Computed values

- N2H4 on Mo(321) precovered with 1.2 ethylbenzene molecules per nm², 1.67 nm² cell, PhEt: ethylbenzene: rev-vdW-DF2 (remark: this method missed its lab check on clean surfaces; the clean surface's cell may differ in width) change in adsorption energy from the clean surface (positive if weaker) 0.16 eV
- N2O on Ru(0001) with 2.9 TMM nm⁻² preadsorbed, 1.02 nm² cell, tmm: trimethylenemethane: r²SCAN+rVV10//rev-vdW-DF2 (remark: the same calculation in rev-vdW-DF2 missed its lab check on clean surfaces; an adsorbed state may be short-lived) change in adsorption energy from the clean surface (positive if weaker) 0.16 eV
- atomic O adsorbed on Ir(211) precovered with 1.6 hfac per nm², 1.82 nm² cell, hfac: hexafluoroacetylacetonate: rev-vdW-DF2 (remark: this method missed its lab check on clean surfaces; the clean surface's cell may differ in width) change in adsorption energy from the clean surface (positive if weaker) 0.22 eV